We ran DD-RSH-CAM on the point defect Sb_{B} in h-boron nitride (P63/mmc) and found that its (2+/+) defect level above the top of the valence band is 1.19 eV, its (2+/+) defect level below the bottom of the conduction band is 5.55 eV, its (+/0) defect level above the top of the valence band is 1.35 eV, its donor ionization energy (+/0) is 5.38 eV, its (0/2-) defect level above the top of the valence band is 5.65 eV and its (0/2-) defect level below the bottom of the conduction band is 1.09 eV.

When a V2Ru3Zn(001) slab (P4/mmm) (outermost layer Ru, subsurface V) is calculated with r2SCAN, the electron work function is 4.10 eV.